crystal & case & functional & remark & result \\
\hline
hydroxylated monoclinic ZrO$_{2}$ ($\bar{1}$11) facet with 4.5 μ-OH groups per nm² & N atom (in C11H24HfN3; bonded to 2 C and Hf; N-C 1.43 to 1.44 Å, N-Hf 2.10 Å) of reacted HfCp(NMe2)3 (turned into C11H24HfN3 (with H from the slab, on O)), surface concentration Γ = 0.75 nm⁻² & r2SCAN ΔSCF on r2SCAN+rVV10 geometries & not checked against measurements; other products may be lower & N 1s binding-energy shift relative to gas-phase HfCp(NMe2)3 (N bonded to 2 C and Hf), averaged over 3 atoms of this kind -0.85 eV; initial-state term of the N 1s BE shift, ref. N bonded to 2 C and Hf in gaseous HfCp(NMe2)3 (average of 3 such atoms) 0.07 eV; final-state (screening) part of the N 1s shift relative to N bonded to 2 C and Hf in gaseous HfCp(NMe2)3, a mean over 3 such atoms -0.92 eV \\
an N vacancy near the interface of Si3N4 on GaN(1-100) & 0.5 Å into the GaN from interface 2, at a site bonded to 3 Ga + 1 Si & r2SCAN meta-GGA & one site in one model; includes a wider rearrangement of the stack; not converged with the cell's size; the same calculation in HSE06 missed its lab check & defect effective U parameter centered on charge state +1 1.41 eV \\
α-cristobalite SiO2(101) with 4.9 single silanols per nm² & band of the O-H stretch of hydrogen-bonded OH bonded to Si (one mode per cell) at the reacting site before the step Zn-O-H* + Hf(NMe2)4 → Zn-O-Hf(NMe2)3* + HNMe2 (earlier: ZnMe2 binds at O-H and loses Me as CH4, then H2O replaces the grafted group's Me with OH, releasing CH4), 1.6 nm² cell & r2SCAN+rVV10 & such values missed their lab check in r2SCAN+rVV10 & vibrational frequency in the harmonic approximation 2988 cm⁻¹; harmonic wavenumber after deuteration (H → D) 2187 cm⁻¹ \\
gaseous Ru(CO)(tBu-dad) & name: carbonyl(1,4-di-tert-butyl-1,4-diazabutadiene)ruthenium & ωB97M-V//ωB97X-D3(BJ) & a ground state's spin is unsure & C(2p) character of the hole left by vertical ionisation 33 %; N(2p) character of the hole left by vertical ionisation 27 %; Ru(4d) character of the hole left by vertical ionisation 24 %; C(2s) character of the hole left by vertical ionisation 5 %; hole-orbital weight outside the occupied free-atom shells (vertical ionization) 6 %; RMS radius of the orbital vacated by vertical ionization 2.1 Å \\